r2SCAN+D3(BJ) predicts that triclinic C4Br4S3 (space group P-1) (constrained to the C4Cl4S3 lattice) has a shear modulus (Hill average) of 9.06 GPa, a Young's modulus (Hill average) of 23.93 GPa and a Poisson's ratio (Hill average) of 0.321.
r²SCAN gives monoclinic Y4ZnPdAu2Al8 (space group Cm) (ε = +3% along [001], all other strain components zero) a density of states within about 0.4 eV of the Fermi level of 0.352 states/eV per atom, an energy relative to the unstrained cell of 9.204 meV/atom and a uniaxial stress, positive in tension of 4.946 GPa.
WC predicts that rhombohedral Ca2Ir3Sn (space group R-3m) (remark: doubtful: it includes the strain energy of another functional's geometry) has an energy of formation of -0.45 eV per atom.
r²SCAN predicts that trigonal In3NAs2 (space group P3m1) has a volume of 23.9 Å³ per atom.
BEEF-vdW predicts that hexagonal IrNi11 (space group P-62m) has a density of states within about 0.4 eV of the Fermi level of 1.608 states/eV per atom, a spin polarisation near the Fermi level of -63.74 % and a largest spin moment on one atom of 0.803 μB.
BEEF-vdW predicts that cubic UIrSb (space group F-43m) has an elastic Debye temperature of 198.0 K.
HSE gives LaTaO4 (space group Pbca) (-1.2% biaxial strain in the (001) plane) a calculated band gap of 4.17 eV.
HSE06+BSE predicts that monoclinic SnSeO5 (space group C2/c) has a binding energy of the lowest direct exciton of 0.679 eV, a reflectance at 589 nm of 10.02 % and a refractive index at 589 nm of 1.926.
RS-DDH predicts that triclinic C14H12N2S4 (space group P-1) has a calculated band gap of 2.07 eV.
GAM predicts that cubic ordered PbSe0.5Te0.5 (space group Fd-3m) has a volume of 35.5 Å³ per atom.
HSE predicts that MgHgGe2As4 (space group I-4) has a calculated smallest direct gap of 0.669 eV.
GGA-PBEsol gives Ga4Al3P2As5 (space group R3m) a calculated smallest direct gap of 0.853 eV.
HSE12 gives La2NiSn (space group Pnma) a volume of 28.1 Å³ per atom.
HISS predicts that monoclinic Ag2ZnSi2 (space group C2/m) has a volume of 18.0 Å³ per atom.
PET-OMat-S (machine-learned potential) predicts that tetragonal Mn4FePtNi4 (space group P4/m) has a shear modulus (Hill average) of 36.36 GPa, a Young's modulus (Hill average) of 101.5 GPa, an elastic constant C11 of 241.8 GPa, an elastic constant C12 of 112.2 GPa, an elastic constant C13 of 151.4 GPa and an elastic constant C33 of 164.1 GPa.
r²SCAN gives cubic Rh7Tl (space group Fm-3m) a volume of 14.6 Å³ per atom.
LAK gives monoclinic HgN4H8Cl2 (space group C2/m) (constrained to the ZnN4H8Cl2 lattice) a calculated band gap of 3.55 eV.
LDA predicts that monoclinic C14H8Se2 (space group P21/c) (+2% biaxial strain parallel to (100), zero out-of-plane strain) has a hole mass (harmonic mean over directions) of 3.328 m_e.
HSE predicts that Mg4RhNi2Ag (space group R-3m) has a density of states within about 0.2 eV of the Fermi level of 0.409 states/eV per atom.
PET-OMat-S (machine-learned potential) predicts that orthorhombic Nb2PtSi2 (space group Immm) has a shear modulus (Hill average) of 81.67 GPa, a Young's modulus (Hill average) of 215.8 GPa, a Poisson's ratio (Hill average) of 0.321, a longitudinal speed of sound in a polycrystal of 5.771 km/s, a transverse speed of sound in a polycrystal of 2.964 km/s and an elastic Debye temperature of 395.4 K.
PET-OMAD-S (machine-learned potential) gives cubic cadmium selenide (space group F-43m) (+1.6% isotropic strain within the (110) plane) an energy relative to the unstrained cell of 3.480 meV/atom and a mean in-plane stress, positive in tension of 1.230 GPa.
PBEsol+DMFT gives tetragonal HfReIr2Co2Al2 (space group P-4m2) a calculated band gap of 0.00 eV.
PBEsol+DMFT gives MoP2 (space group Cmc21) (at 6 GPa) a largest lasting moment of a d shell in the paramagnet of 0.029 μB, a largest instantaneous moment of a d shell of 1.698 μB and a mass enhancement of the quasiparticles of 1.076.
GGA-PBEsol gives orthorhombic Sb2GaPAs2 (space group Imm2) a volume of 24.4 Å³ per atom.